Computed values

A Zn atom (bonded to 4 O; 3.25 Å from the defect) at an O vacancy holding one H (charge +1; as H on metal; the missing O was bonded to 1 Ga and 2 Zn; nearest metals Ga at 1.8 Å, Zn at 1.9 Å, Zn at 2.4 Å, Zn at 3.3 Å and Zn at 3.6 Å) in amorphous GaZnO_x (Ga/Zn = 1/5) was studied in DFT (r2SCAN) (remark: not checked against measurements; a learned potential made the glass; without the cell's charged background, about 0.2 eV higher per unit of positive charge; with the core hole its sign may differ), where its initial-state Zn 1s binding-energy shift (relative to its element's mean in the defect-free film) equals -0.41 eV and its initial-state Zn 1s binding-energy shift (relative to the same atom without the defect) equals 0.15 eV.

Within ωB97M-V//ωB97X-D3(BJ), the gas-phase ligand exchange MoH2Cl2 + AlH3 → MoH3Cl + AlH2Cl (remark: not checked against measurements) is found to have a reaction enthalpy at 298 K of -14.1 kJ/mol, a Gibbs energy of reaction at 100 °C and 1 bar of -16.3 kJ/mol, a Gibbs energy of reaction at 200 °C and 1 bar of -17.1 kJ/mol, a Gibbs energy of reaction at 300 °C and 1 bar of -18.0 kJ/mol and a Gibbs energy of reaction at 400 °C and 1 bar of -18.8 kJ/mol.

the W/o-Hf₀.₅Zr₀.₅O₂/W stack in short circuit ((001)-oriented Pca2_1 film, (110)-oriented metal) (N = 8 cation planes, ordered solid solution, bcc W coherently strained to the film, abrupt single-domain slab, P measured from cubic Fm-3m fluorite, one monolayer of Ti in place of the top electrode's first plane) was studied in PBEsol on r2SCAN+rVV10 geometries (remark: not checked against measurements; a band edge is near the Fermi level in r2SCAN+rVV10, so carriers may spill into the film; electrons in the film probably pin an interface's barrier), where its difference between the polarities in the two interfaces' mean electron barrier (polarized up minus down) equals -0.67 eV.

diffusion of the interstitial B along the coincidence interface of tetragonal MoSi2(110) with Ta-terminated WC-type TaN(0001) (matched at 4:9 surface cells, rotated by 0.1°, TaN strained by 2.8% and 2.5%) was studied in DFT (PBEsol) (remark: the same calculation in r2SCAN missed its lab check; an idealized interface), where its migration barrier (along [-111]) equals 1.82 eV, its migration barrier (in the plane, perpendicular to [-111]) equals 2.32 eV, its migration barrier in the easiest direction minus the bulk's equals -0.12 eV and its migration barrier in the easiest direction minus the bulk's, plus the segregation energy equals -1.92 eV.